First-principles data

Crystal, Space group, System, Functional, Remark, Formation energy [eV]
SnBiSbTe4, -, "neutral Te-on-Bi antisite defect in a sheet, 28-atom simulation cell, with respect to the elemental phases", DFT (PBEsol), doubtful: it includes the strain energy of another functional's geometry, 1.43
Na4Ag4SeSTe2, I4mm, "neutral Te vacancy, 24-atom cell, from the pure elements", LAK, doubtful: it includes the strain energy of another functional's geometry, 1.87
Mg2Pb3SnS6, P3m1, "neutral S self-interstitial, 36-atom simulation cell, with respect to the elemental phases", DFT (PBE), -, 1.04
hexagonal WN, P-6m2, "neutral interstitial C, supercell of 36 atoms, under tungsten-rich conditions", SCAN, doubtful: it includes the strain energy of another functional's geometry, 2.25
Hg5In2Te8, I-4m2, "neutral Hg vacancy (site 2 of 2), 30-atom simulation cell, with respect to the elemental phases", revPBE+D3, doubtful: it includes the strain energy of another functional's geometry, 0.93
NbW4, I4/mmm, "neutral W vacancy (next to 4 Nb and 4 W), supercell of 25 atoms, under niobium-rich conditions", DFT (PBEsol), -, 3.69
GaAl2Sb3, P3m1, "neutral Sb vacancy (next to 4 Al), 24-atom simulation cell, with respect to the elemental phases", PBEsol+D3(BJ), doubtful: it includes the strain energy of another functional's geometry, 3.59
Na3ClI2, P-3m1, "neutral Cl vacancy, 24-atom cell, from the pure elements", DFT (PBE), -, 4.31